Simulation summary

formula & space group & case & functional & remark & result \\
\hline
tetragonal diplatinum silicide & I4/mmm, no. 139 & off-center substitutional N at the Si site & r²SCAN + defect scattering theory & not checked against measurements; spin-orbit coupling would change it & residual resistivity in the dilute limit (averaged over directions) 11.5 μΩ cm per at.%; residual resistivity in the dilute limit (along a) 14.8 μΩ cm per at.%; residual resistivity in the dilute limit (along c) 4.97 μΩ cm per at.% \\
orthorhombic hafnium disilicide & Cmcm, no. 63 & hafnium vacancy & LAK + defect scattering theory & not checked against measurements & residual resistivity in the dilute limit (averaged over directions) 37.6 μΩ cm per at.% \\
cubic trinickel silicide & Pm$\bar{3}$m, no. 221 & chlorine substituting for silicon & PBEsol + defect scattering theory & not checked against measurements & residual resistivity in the dilute limit 38.4 μΩ cm per at.% \\
CuAl & C2/m & Co on Cu's site, the 2a Cu site, cell with β = 125° & PBEsol + defect scattering theory & not checked against measurements & residual resistivity in the dilute limit (averaged over directions) 4.64 μΩ cm per at.% \\
monoclinic AlAu & P2$_1$/m, no. 11 & oxygen interstitial, β = 92° & PBEsol + defect scattering theory & not checked against measurements; a host atom left its site as it relaxed & residual resistivity in the dilute limit (averaged over directions) 17.3 μΩ cm per at.% \\
cubic rhodium aluminide & Pm$\bar{3}$m, no. 221 & tungsten substituting for aluminum & RPBE + defect scattering theory & not checked against measurements & residual resistivity in the dilute limit 33.8 μΩ cm per at.% \\
tetragonal copper dialuminide & I4/mcm, no. 140 & zinc substituting for copper & r²SCAN + defect scattering theory & not checked against measurements & residual resistivity in the dilute limit (averaged over directions) 0.330 μΩ cm per at.%; residual resistivity in the dilute limit (along a) 0.343 μΩ cm per at.%; residual resistivity in the dilute limit (along c) 0.305 μΩ cm per at.% \\
hexagonal Al$_3$Ir & P6$_3$/mmc, no. 194 & carbon interstitial & r²SCAN + defect scattering theory & not checked against measurements; the lattice has imaginary phonons in one or more functionals; may depend on the cell's size; spin-orbit coupling would change it & residual resistivity in the dilute limit (averaged over directions) 34.2 μΩ cm per at.%; residual resistivity in the dilute limit (along a) 30.8 μΩ cm per at.%; residual resistivity in the dilute limit (along c) 41.0 μΩ cm per at.% \\